| Formula | System | Method | Remark | Result |
|---|---|---|---|---|
| Al2O3 on InGaZnO4 (both amorphous) | Si on Ga's site with added H (charge +2; 2.2 Å into the amorphous InGaZnO4 from the interface; nearest its centre are O at 1.1 Å, Zn at 1.9 Å and O at 1.9 Å) in a stack | PBEsol on HSE06 geometries | atoms' shifts narrowly missed their lab check; one small model of the interface; includes a wider rearrangement of the stack | initial-state shift in the 2p binding energy of one gallium atom caused by the defect centered 3.2 Å away 0.25 eV; initial-state shift in the 1s binding energy of one oxygen atom caused by the defect centered 3.3 Å away 0.35 eV; defect-induced O 1s BE shift without final-state effects (mean of 2 atoms 3.4 Å from the defect center) 0.21 eV; initial-state shift in the 1s binding energy of one oxygen atom caused by the defect centered 3.6 Å away 0.11 eV; initial-state shift in the 3d binding energy of one indium atom caused by the defect centered 3.6 Å away 0.06 eV; initial-state shift in the 1s binding energy of one oxygen atom caused by the defect centered 3.8 Å away 0.62 eV |
| SiO2 on the polar planes of GaN | interstitial H (charge -1; 5.2 Å into the GaN from the interface at the Ga face (0001) of GaN; nearest its centre are H at 0.0 Å, Ga at 1.8 Å and Ga at 1.8 Å) in a stack | PBEsol on HSE06 geometries | atoms' shifts narrowly missed their lab check; one small model of the interface | defect-induced Ga 2p BE shift without final-state effects (mean of 2 atoms 1.8 Å from the defect center) -0.65 eV; initial-state shift in the 2p binding energy of one gallium atom caused by the defect centered 1.9 Å away -0.62 eV; defect-induced N 1s BE shift without final-state effects (mean of 3 atoms 2.3 Å from the defect center) -0.51 eV; defect-induced N 1s BE shift without final-state effects (mean of 3 atoms 2.4 Å from the defect center) -0.72 eV; defect-induced Ga 2p BE shift without final-state effects (mean of 2 atoms 2.6 Å from the defect center) -0.34 eV; initial-state shift in the 2p binding energy of one gallium atom caused by the defect centered 2.7 Å away -0.35 eV |
| HfO2 on InGaZnO4 (both amorphous) | O vacancy (charge 0; 6.5 Å into the amorphous InGaZnO4 from the interface; nearest its centre are Ga at 1.6 Å, In at 1.9 Å and Zn at 2.2 Å) in a stack | PBEsol on HSE06 geometries | atoms' shifts narrowly missed their lab check; one small model of the interface | initial-state shift in the 2p binding energy of one gallium atom caused by the defect centered 1.6 Å away 0.28 eV; initial-state shift in the 3d binding energy of one indium atom caused by the defect centered 1.9 Å away 0.47 eV; initial-state shift in the 2p binding energy of one zinc atom caused by the defect centered 2.2 Å away 0.78 eV; initial-state O 1s BE shift due to the defect for the atom with the lower of 2 distinct values 2.9 Å from its center -0.09 eV; defect-induced chemical shift of the oxygen 1s binding energy (initial state, one atom, higher-valued of 2 environments at 2.9 Å from the defect centre) 0.36 eV; initial-state O 1s BE shift due to the defect for the atom with the lower of 2 distinct values 3.0 Å from its center -0.06 eV |
| Al2O3 layer on the (0001) surface of Al0.25Ga0.75N | O vacancy (charge +2; 1.1 Å into the amorphous Al2O3 from the interface at the N face (000-1) of Al0.25Ga0.75N; nearest its centre are Al at 2.1 Å, Al at 2.5 Å and O at 2.5 Å) in a stack | PBEsol on HSE06 geometries | atoms' shifts narrowly missed their lab check; one small model of the interface; the glass has partly ordered; includes a wider rearrangement of the stack | defect-induced Ga 2p BE shift without final-state effects (mean of 2 atoms 3.2 Å from the defect center) 0.59 eV; initial-state shift in the 1s binding energy of one oxygen atom caused by the defect centered 3.4 Å away 0.03 eV; initial-state shift in the 2p binding energy of one aluminum atom caused by the defect centered 3.4 Å away 1.08 eV |